* zircon (ZrSiO₄), Ir substituting for Si (IrSi): HSE06 hybrid DFT (remark: spin-orbit coupling matters here, and is left out; less sure for a partly filled d or f shell; an unsure finite-size correction; the host's gap may be too narrow) (4-/5-) transition level above the valence band 5.71 eV, (4-/5-) transition level below the conduction band 0.75 eV
* cubic yttrium oxide, Hf-vacancy pair (HfY–VO), charge -1, on the Y site with 6 O at 2.25 to 2.33 Å, atom: Y with 5 O at 2.26 to 2.33 Å, 2.3 Å from the defect: r2SCAN ΔSCF (remark: such values missed their lab check, which had only other elements) initial-state Y 3d binding-energy shift with respect to the corresponding site in the pristine crystal -0.13 eV
* monoclinic ZrO2 (P21/c), Nb on Zr's site next to interstitial F, charge +1, spin 1/2, about C1 symmetry, nucleus: Zr with 7 O at 2.05 to 2.28 Å, 3.03 Å from the atom with the most spin: r2SCAN on HSE06 geometries (remark: a lower, rearranged state exists; the isotropic part is numerically unsure by about 3 MHz; the isotropic part lacks core polarization; in a test radical the isotropic part was over 25% off the all-electron value) a_iso(⁹¹Zr) 3.81 MHz
* a shorted capacitor of tetragonal (P4mm) PbZr0.5Ti0.5O3 (001) between O-ended IrO2(101) electrodes, 11 cation planes thick, ending in PbO, ordered alloy, rutile IrO2 strained to fit the film, single domain, planes counted from the interface that the polarization points away from: r2SCAN+rVV10 (remark: not checked against measurements; the electrode is strained by up to 5.9%; an interface reacted) polar cation–anion off-centring along the film normal in cation layer 7 0.45 Å, polar cation–anion off-centring along the film normal in cation layer 8 0.34 Å, polar cation–anion off-centring along the film normal in cation layer 9 0.45 Å, polar cation–anion off-centring along the film normal in cation layer 10 0.34 Å, polar cation–anion off-centring along the film normal in cation layer 11 0.51 Å
* amorphous 2:1:2 indium-gallium-zinc oxide, Zn atom (bonded to 4 O; 3.27 Å from the defect) at an O vacancy holding two H (charge 0; as two H on metals; the missing O was bonded to 1 In, 1 Ga and 1 Zn; nearest metals Ga at 1.7 Å, Zn at 2.1 Å, In at 2.2 Å, Zn at 3.4 Å and Ga at 3.5 Å): r2SCAN meta-GGA (remark: not checked against measurements; a learned potential made the glass; with the core hole its sign may differ) ΔE_B(Zn 1s, initial state) with respect to the pristine-film Zn average 0.30 eV, defect-induced initial-state shift in the Zn 1s binding energy of the same atom 0.09 eV
* amorphous 1:1:2 indium-gallium-zinc oxide, O atom (bonded to 1 In, 1 Ga and 2 Zn; 2.68 Å from the defect) at an O vacancy holding two H (charge 0; as two H on metals; the missing O was bonded to 2 In and 2 Zn; nearest metals Zn at 1.8 Å, In at 2.2 Å, In at 2.4 Å, Zn at 2.6 Å and Ga at 3.3 Å): HSE06 on r2SCAN geometries (remark: such values missed their lab check; a learned potential made the glass) C_Q(¹⁷O) -4.66 MHz
* amorphous 4:1:1 indium-gallium-zinc oxide, O atom (bonded to 1 In, 1 Ga and 1 Zn; to 3 In and 1 Ga without the defect; 2.33 Å from the defect) at an O vacancy with one H 4.1 Å away (charge -1; as H on metal; the missing O was bonded to 3 In and 1 Ga; the metals nearest to the vacant site are In at 1.6 Å, In at 1.7 Å, In at 2.5 Å, In at 3.3 Å and In at 3.4 Å): HSE06 on r2SCAN geometries (remark: such values missed their lab check; a learned potential made the glass; it may ionize in a larger cell; metals trap two of the electrons, and in HSE06 such forms are almost never as stable as charge +1) C_Q(¹⁷O) 2.94 MHz
* homogeneous gas reaction in which WCl₆ and GeH₄ swap ligands to yield WHCl₅ and GeH₃Cl: transition-state theory with Eckart tunneling on ωB97M-V//ωB97X-D3(BJ) (remark: not checked against measurements; part of the path wasn't followed, so the barrier may be higher) base-10 logarithm of the high-pressure-limit probability of reaction per collision at 100 °C -16.3, base-10 logarithm of the high-pressure-limit probability of reaction per collision at 200 °C -13.5, base-10 logarithm of the high-pressure-limit probability of reaction per collision at 300 °C -11.6, base-10 logarithm of the high-pressure-limit probability of reaction per collision at 400 °C -10.3